We ran rev-vdW-DF2 on adsorbed CH on the (100) surface of iridium (1.19 nm² of surface per periodic cell) and found that its mean reaction energy per adsorbate for forming the adlayer from CH4(g) and H2(g), at 0.8 nm⁻² is 0.16 eV, its mean reaction energy per adsorbate for forming the adlayer from CH4(g) and H2(g), at 3.4 nm⁻² is 0.16 eV, its mean reaction energy per adsorbate for forming the adlayer from CH4(g) and H2(g), at 5.0 nm⁻² is 0.24 eV, its mean reaction energy per adsorbate for forming the adlayer from CH4(g) and H2(g), at 6.7 nm⁻² is 0.29 eV, its mean reaction energy per adsorbate for forming the adlayer from CH4(g) and H2(g), at 7.6 nm⁻² is 0.42 eV and its mean reaction energy per adsorbate for forming the adlayer from CH4(g) and H2(g), at 8.4 nm⁻² is 0.52 eV.